Simulation summary

formula & symmetry & case & theory & electron effective mass [m_e] \\
\hline
PbHgSe2 & - & 2D slab & WC & 0.04 \\
SiS2 & C2 & - & DFT-PBEsol & 0.59 \\
TaVSe5 & Pm & +2% biaxial strain parallel to (001) & GLLB-SC & 1.83 \\
W2Mo2S3Se5 & P3m1 & -0.75% biaxial strain in the (0001) plane & GFN1-xTB (tight binding) & 1.02 \\